Computed values

| crystal | functional | ionization potential [eV] |
|---|---|---|
| 2:1 mixed CH$_{3}$/CCH monolayer on −1% strained Ge(111) | r2SCAN | 3.37 |